triclinic C13H14N4O4 [P-1, No. 2] by r2SCAN+rVV10 shifted to the HSE06 gap => calculated onset energy in excess of the band gap Eg 0.50 eV, E_onset (direct absorption, α = 10/μm) 4.08 eV, α_direct at λ = 589 nm 0.00 per μm, ideal solar cell efficiency η (thickness L = 0.5 μm, direct absorption) 3.8 %
triclinic HgCuNa2F8 [P-1, No. 2] by r2SCAN shifted to the HSE06 gap => calculated onset energy in excess of the band gap Eg 0.47 eV, E_onset (direct absorption, α = 10/μm) 2.75 eV, α_direct at λ = 589 nm 0.00 per μm, ideal solar cell efficiency η (thickness L = 0.5 μm, direct absorption) 2.8 %